CaCd₄O₅ (P-6m2), (10-10)-oriented surface / r2SCAN / surface energy 0.8 J/m²
Sr₂ScSbO₆ (P2₁/c) / HSE06 / theoretical least direct gap 5.71 eV
MnPd₃Ge₂ (Pnma), (0 1 2)-oriented surface / r2SCAN / surface energy 1.2 J/m²
MgTi₄N₅ (Immm) / r2SCAN+DMFT at 600 K with no U on the anions, paramagnetic, from the conductivity under 0.5 eV / plasma energy of the conductivity under 0.5 eV by DMFT 5.00 eV
Cd₂GeSiP₄ (I-4), temperature: 600, bands: hse06, carriers: holes, doping: 19 / phonons at Γ and the response to a field (r2SCAN) / static permittivity, as AMSET was given it 12.7 / polar phonon's effective energy 38 meV
ZrNbCu (P4/nmm) / r2SCAN, from the optical spectrum / plasma energy of the free electrons 5.05 eV
triclinic Mg₂B₂O₅ / an optimally tuned hybrid (PBE-based) / theoretical excess of the least direct gap over the band gap, by the optimally tuned hybrid 0.10 eV / tuned share of exact exchange at short range 37.9 % / spread of the Wannier function that it's tuned on 0.88 Å²
MnIr2 (Cm) / r2SCAN / width of the hyperbolic range of photon energy 0.00 eV / chroma C* 2 / lightness L* 84 / redness a* 0.00 / yellowness b* 2 / least plasma energy over polarisations 2.05 eV
Ti2ZnN (P63/mmc), spin-orbit: if heavy / r2SCAN / logarithmic mean energy of the phonons that couple 18.0 meV / London penetration depth without defects in r2SCAN, with any correction for spin-orbit coupling 65 nm / coherence length without defects in r2SCAN, with any correction for spin-orbit coupling 484 nm / spread of the superconducting gap over the Fermi surface in r2SCAN, with any correction for spin-orbit coupling 224 % / product of λ and the phonons' mean square energy in r2SCAN, with any correction for spin-orbit coupling 412 meV²
L12 Fe₃Ni, (1 0 0)-oriented surface / r2SCAN / surface energy 2.4 J/m²
K₂HgSnSe₄ (I-42m) / strained cells' stresses (r2SCAN) / longitudinal modulus, as AMSET was given it 40 GPa
NbS (P-6m2), wavelength: 633, thickness: 10 / PBEsol / least plasma energy over polarisations 5.63 eV / ratio of the second-greatest to the greatest of the three principal plasma energies 0.77 / width of the clear window above the lowest plasmon 0.00 eV / reflectance at 633 nm 32 % / plasmonic quality −ε1/ε2 at 633 nm 0.00 / lightness L* 70
MnFeAl (P4/nmm) / r2SCAN / net magnetic moment 0.0 μB per atom
YZnPO (R-3m) / HSE06 / lattice thermal conductivity in its best direction at 300 K by the Boltzmann equation in HSE06 8.72 W/(m K)
La₄Ga₂Sn₅ (P2/m) / anisotropic Eliashberg theory in PBEsol / superconducting temperature by anisotropic Eliashberg theory 0.0 K
La₂S₃ (P2₁/m) / r2SCAN / lattice thermal conductivity along a at 300 K by the Boltzmann equation in r2SCAN 1.67 W/(m K) / lattice thermal conductivity along b at 300 K by the Boltzmann equation in r2SCAN 2.96 W/(m K) / lattice thermal conductivity along c at 300 K by the Boltzmann equation in r2SCAN 1.98 W/(m K) / free path beyond which half of the heat is carried at 300 K by the Boltzmann equation in r2SCAN 24.8 nm / mean lattice thermal conductivity with one isotope of each element at 300 K by the Boltzmann equation in r2SCAN 2.25 W/(m K) / share of the heat-carrying phonons' scattering that is by four-phonon collisions at 300 K by the Boltzmann equation in r2SCAN 5.1 % [experimental value: La2S3 (γ, Th3P4-defect structure, I-43d): thermal conductivity 2.3 W/(m K)]
Sc₄Pt₂In₅ (Pbam) / Meep, on r2SCAN / wire-grid extinction ratio at 365 nm 28.4 dB / wire-grid transmittance at 365 nm 66 %
PrMg5 (P6/mmm) / r2SCAN / shear modulus 17 GPa / Young's modulus 45 GPa
BaAg₂GeS₄ (I-42m) / r2SCAN+rVV10 / net magnetic moment 0.0 μB per atom
Ga2SbP (I-42d) / r2SCAN / formation energy -0.3 eV per atom
Zr₂Ta₂C₃ (C2/m) / r2SCAN / shear modulus 150 GPa / Young's modulus 367 GPa
Ba₃ZnAl₄ (Pmmn) / r2SCAN / net magnetic moment 0.0 μB per atom
Cu₂HfSe₃ (C2/m) / r2SCAN / density 7.18 g/cm³ / energy above competing phases 0 meV/atom / cohesive energy 4.48 eV/atom
BaBiO₃ (Pm-3m), (1 0 0)-oriented surface / PBEsol / surface energy 0.6 J/m²